* amorphous InGaZnO4, In atom (neighbours O at 2.11, 2.16, 2.16, 2.18 and 2.27 Å; nearest metal Zn at 3.05 Å; 2.26 Å from the defect) at an O vacancy (charge +1; the missing O was bonded to 3 In and 1 Ga; nearest metals In at 2.1 Å, In at 2.3 Å, Ga at 2.3 Å, In at 2.5 Å and Ga at 3.4 Å): LAK on r2SCAN geometries (remark: not checked against measurements; a learned potential made the glass; it may ionize in a larger cell; the isotropic part lacks core polarization; this form is never the stable one in HSE06) isotropic hyperfine constant A_iso of ¹¹⁵In 764 MHz, weakest principal hyperfine coupling to the indium-115 nucleus 746 MHz, ¹¹⁵In A-tensor principal value (middle by absolute value) 747 MHz, largest-magnitude principal value of the ¹¹⁵In hyperfine tensor 800 MHz
* a-In-Zn-O (cation ratio In:Zn = 1:3), In atom (neighbours O at 2.09, 2.12, 2.14, 2.19 and 2.23 Å; nearest metal Zn at 2.98 Å; 2.37 Å from the defect) at an O vacancy holding one H (charge 0; as H on metal; the missing O was bonded to 2 In and 2 Zn; nearest metals Zn at 2.0 Å, In at 2.1 Å, In at 2.4 Å, Zn at 3.0 Å and Zn at 3.1 Å): r2SCAN (remark: not checked against measurements; a learned potential made the glass; this method's Ga and In couplings were 30 to 70% too small in two measured radicals; the isotropic part lacks core polarization; this form is never the stable one in HSE06) isotropic hyperfine constant A_iso of ¹¹⁵In -19.9 MHz, weakest principal hyperfine coupling to the indium-115 nucleus -19.4 MHz, ¹¹⁵In A-tensor principal value (middle by absolute value) -19.8 MHz, largest-magnitude principal value of the ¹¹⁵In hyperfine tensor -20.6 MHz
* a-In-Ga-O (cation ratio In:Ga = 3:1), In atom (neighbours O at 2.13, 2.15, 2.16, 2.16, 2.17 and 2.60 Å; nearest metal Ga at 2.97 Å; 4.24 Å from the defect) at an O vacancy (charge +1; the missing O was bonded to 2 In and 1 Ga; nearest metals Ga at 1.8 Å, In at 2.1 Å, In at 2.7 Å, In at 2.9 Å and In at 3.7 Å): LAK on r2SCAN geometries (remark: not checked against measurements; a learned potential made the glass; the isotropic part lacks core polarization; this form is never the stable one in HSE06) isotropic hyperfine constant A_iso of ¹¹⁵In 51.5 MHz, weakest principal hyperfine coupling to the indium-115 nucleus 49.9 MHz, ¹¹⁵In A-tensor principal value (middle by absolute value) 50.2 MHz, largest-magnitude principal value of the ¹¹⁵In hyperfine tensor 54.4 MHz
* amorphous multicomponent oxide with In, Ga and Zn cations in a mole ratio of 5:1:6, In atom (neighbours O at 2.10, 2.11, 2.18, 2.19 and 2.26 Å; nearest metal Ga at 3.17 Å; 5.65 Å from the defect) at an O vacancy (charge +1; the missing O was bonded to 1 In and 3 Zn; nearest metals In at 2.0 Å, Zn at 2.4 Å, Zn at 2.5 Å, Zn at 2.7 Å and Zn at 3.7 Å): HSE06 on r2SCAN geometries (remark: not checked against measurements; a learned potential made the glass; this method's Ga and In couplings were 30 to 70% too small in two measured radicals; the isotropic part lacks core polarization; this form is never the stable one in HSE06) isotropic hyperfine constant A_iso of ¹¹⁵In 104 MHz, weakest principal hyperfine coupling to the indium-115 nucleus 100 MHz, ¹¹⁵In A-tensor principal value (middle by absolute value) 101 MHz, largest-magnitude principal value of the ¹¹⁵In hyperfine tensor 111 MHz